Within HSE06, La$_{2}$AgCu(010) (space group Pmn2$_{1}$) (15.0 Å thick film) is found to have a calculated E$_{gap}$ of 0.00 eV. Within r2SCAN, a N atom occupying a C lattice site in Ti$_{6}$GaC (space group R-3) (on 1 of 4 sublattice sites) is found to have a lattice parameter along the a axis of 7.801 angstrom, a unit-cell parameter c of 7.038 angstrom, a mean dopant–neighbour distance over the 6 closest atoms of 2.057 angstrom and a volume change per atom of -0.548 %.